| Formula | Space group | System | Functional | Remark | E_f [eV] |
|---|---|---|---|---|---|
| Ge3Si4 | I-4m2 | point defect v_Ge^× (site 4 of 4), 28-atom cell, Ge-rich growth conditions | SCAN | doubtful: it includes the strain energy of another functional's geometry | 3.64 |
| Ti-Mo-Al compound Ti2MoAl5 | P4/mmm | point defect v_Mo^×, 32-atom supercell, referenced to the pure elements | PET-OMat-S (machine-learned potential) | - | 0.40 |
| lead tin selenide Pb7SnSe8 | P-1 | point defect v_Pb^× (site 2 of 4), 32-atom supercell, referenced to the pure elements | optB86b-vdW | doubtful: it includes the strain energy of another functional's geometry | 2.05 |
| WPt2Ni2 | C2/m | neutral W vacancy, 30-atom cell, from the pure elements | r2SCAN meta-GGA | - | 3.06 |
| TiPt12Sn3 | P4/mmm | neutral Pt vacancy (site 4 of 5), 32-atom cell, from the pure elements | TM | doubtful: it includes the strain energy of another functional's geometry | 1.84 |
| Sr-Mg-Cu compound SrMgCu10 | Pmmm | point defect v_Cu^× (site 2 of 5), 24-atom supercell, referenced to the pure elements | r2SCAN meta-GGA | - | 1.09 |
| Nb5Mo4Cu | P4/mmm | neutral Cu-on-Mo antisite (8-fold site), 40-atom cell, from the pure elements | BEEF-vdW | doubtful: it includes the strain energy of another functional's geometry | 0.85 |
| magnesium indium nitride Mg6In2N | P4/mmm | point defect v_N^×, 36-atom supercell, referenced to the pure elements | SCAN+rVV10 | doubtful: it includes the strain energy of another functional's geometry | 2.10 |